1. monolayer of SnTe isostructural with SnS, at -2% strain along the zigzag axis with the other axis held, in a form with no polar shift, on the polar form's lattice: PBEsol (remark: not checked against measurements; it has no polar well) energy relative to the polar form 0.00 meV per 4-atom cell
2. hydroxylated β-Ga₂O₃(010) with a terminal-OH coverage of 5.8 per nm² and a bridging-OH coverage of 5.8 per nm², reaction (O)2GaMe* + H2O → (O)2Ga(OH)* + CH4 (co-reactant's ligand exchange; following O-H* + GaMe3 → O-GaMe2* + CH4 and then O-H* + O-GaMe2* → (O)2GaMe* + CH4; the grafted Ga is bonded to two O and two OH of the surface), lateral cell area of 1.37 nm²: transition-state theory on rev-vdW-DF2//r2SCAN+rVV10 (remark: r2SCAN+rVV10 missed its lab check on barriers; a higher saddle may lie on the way; a lower path may exist; the barrier may be largely the molecule's release from another site) log10 of the rate constant of crossing the barrier in s⁻¹ (from the adsorbed state, 400 °C) 2.4
3. Al [Fm-3m], N trapped at a vacancy, N next to 4 Al: r2SCAN vibrational energy ħω of N in the fixed host (lowest of three modes) 66 meV, vibrational energy ħω of N in the fixed host (middle of three modes) 71 meV, vibrational energy ħω of N in the fixed host (highest of three modes) 79 meV
4. diamond-cubic Ge, Si–As defect pair (Si_Ge–As_Ge), at the measured lattice, charge +1, atom: As with 1 Si at 2.43 Å and 3 Ge at 2.50 Å, part of the defect: r2SCAN ΔSCF (remark: such values missed their lab check; one k-point can split like atoms by about 0.3 eV) core-level As 3d binding-energy shift (relative to As on Ge's site at charge +1) 0.04 eV, initial-state part of the As 3d shift (relative to As on Ge's site at charge +1) 0.02 eV, final-state (screening) part of the As 3d shift (relative to As on Ge's site at charge +1) 0.02 eV
5. +2 charged peroxide defect (self-trapped holes) in amorphous indium gallium zinc oxide (In:Ga:Zn = 1:4:1), on atoms within a few Å of an O site at the VBM, initially bonded to Ga (1.83 Å), Ga (1.84 Å) and Zn (1.96 Å): HISS (remark: a learned potential made the glass; not checked against measurements, and a related check on crystals missed; one site in one model) transition level below conduction band (+2/0) 2.31 eV, transition level above valence band (+2/0) 1.59 eV
6. Si₂N₂O [Cmc2₁, #36], Si-site Cu, most stable geometry for each charge state: DD-r2SCAN (remark: the supercell may bias an open shell's anisotropy; not checked against measurements) slope of the formation energy with tensile biaxial strain in the (001) plane (charge -1, Fermi level at the valence band top) -147 meV/%, slope of the formation energy with tensile strain under uniaxial stress along [100] (charge -1, Fermi level at the valence band top) -100 meV/%
7. amorphous InGaZnO4 of low density (5.53 g/cm³), Zn atom (neighbours O at 1.97, 1.99 and 2.02 Å; H at 1.63 Å; nearest metal Zn at 2.77 Å; 1.63 Å from the defect) at interstitial H (charge -1; as H on metal; nearest metals Zn at 1.6 Å, Zn at 1.7 Å, In at 2.3 Å, Ga at 3.3 Å and Zn at 3.5 Å): r2SCAN (remark: not checked against measurements; a learned potential made the glass; usually not the lowest form at this charge; without the cell's charged background, about 0.2 eV higher per unit of positive charge; with the core hole its sign may differ) initial-state Zn 1s binding-energy shift (relative to its element's mean in the defect-free film) 0.38 eV, initial-state Zn 1s binding-energy shift (relative to the same atom without the defect) -0.72 eV
8. gas-phase reaction HfCl4 + cyclo[OSiH2OSiH2OSiH2] → Hf(OSiH2OSiH2OSiH2Cl)Cl3, second reactant: a molecular model of a siloxane ring of three Si; surface modeled: silica: ωB97X-D3(BJ) (remark: the new group bends back onto the metal, which a surface may not allow) Hf-Cl distance (broken bond, in the product) 4.98 Å, Hf-Cl Mayer bond order (broken bond, in the product) 0.00, Hf-O distance (new bond in the product) 1.92 Å, Hf-O Mayer bond order (new bond in the product) 1.04, Si-Cl distance (new bond in the product) 2.05 Å, Si-Cl Mayer bond order (new bond in the product) 1.16
9. rutile SnO₂, migration of the F interstitial, path: the lowest for long-range travel along one line, charge +1: r2SCAN (remark: a rival form or path lies close; not checked against measurements) migration barrier at a hydrostatic volume change of -1.5% 1.596 eV, migration barrier at a hydrostatic volume change of +1.5% 1.570 eV, migration barrier at -2% biaxial strain in the (001) plane 1.652 eV, migration barrier at +2% biaxial strain in the (001) plane 1.525 eV, migration barrier at -1% strain under uniaxial stress along [100] in the most favourable orientation 1.576 eV, migration barrier at +1% strain under uniaxial stress along [100] in the most favourable orientation 1.564 eV
10. clean W(110) surface, bis(ethylcyclopentadienyl)ruthenium adsorbed on a full inhibitor layer of butylphosphonic acid (bound by BuPO3H2 → PC4H10O3* + ½ H2; 5.4 per nm²), less one molecule per cell,, slab cell with a surface area of 1.48 nm²: transition-state theory on optB88-vdW//r2SCAN+rVV10 (remark: not checked against measurements; the reference layer relaxed to a lower form; with estimated vibrations) log10 of the rate constant of molecular desorption in s⁻¹ (150 °C) 10.5, log10 of the rate constant of molecular desorption in s⁻¹ (250 °C) 12.0, log10 of the rate constant of molecular desorption in s⁻¹ (350 °C) 13.0
11. SiMe3(OMe) adsorbed on TiN(111), with a full layer of O in the places of the next N, and H on one O in three, non-dissociative adsorption, θ = 1.08 nm⁻²: RPA@PBEsol//r2SCAN+rVV10 (remark: not checked against measurements; an idealized termination) adsorption energy (negative if bound) -0.76 eV
12. substrate-free Hf₀.₅Zr₀.₅O₂ film with a thickness of 6 cation layers, cut parallel to the (100) plane of the polar Pca21 crystal, polar axis c, Hf and Zr in alternate planes, 1×2 cell, bare, doped with 2 Gd for Hf and 1 O vacancy per 51 Å² cell, dopants in the middle layers: one-shot HSE06 on r2SCAN+rVV10 orbitals and geometries (remark: not checked against measurements; the doped film is only metastable) solution energy (taking up bixbyite Gd2O3 and giving off monoclinic HfO2) 0.608 eV per Gd